{"compound": "Co2Mn3O8", "space_group": "Pmn21", "method": "r2SCAN+U", "remark": "without LO-TO splitting", "top zone-centre optical mode [1/cm]": 721}
{"compound": "(311) cubic CaCu₄In surface", "space_group": "F4̄3m", "method": "PBEsol", "surface energy per unit area [J/m2]": 1.3}